Simulation summary

wurtzite GaN with 12.5% Be and 12.5% Ge on the cation sublattice, σ = 0, single SQS configuration, Ga36Be6Ge6N48 by hybrid DFT (HSE06) (remark: not checked against measurements) -> open-circuit LA velocity along c, vL^D 8.21 km s⁻¹
wurtzite GaN with Nd on 33.3% of the cation sites, stress-free, one quasi-random Ga32Nd16N48 cell by r2SCAN+rVV10 (remark: not checked against measurements) -> open-circuit LA velocity along c, vL^D 6.00 km s⁻¹